Computed values

| Crystal | Space group | System | Method | Remark | Vertical photoluminescence energy for electron capture at charge -1 [eV] | Vertical optical transition energy for electron ionization at q = -2 [eV] |
|---|---|---|---|---|---|---|
| monoclinic HfO2 | P21/c | vacancy of Hf, net spin 1 μB at charge -1 and 0 μB at charge -2, in a metastable form at charge -2 | HSE | one charge is never the lowest (negative U); such energies were too low in their lab check | 1.36 | 5.02 |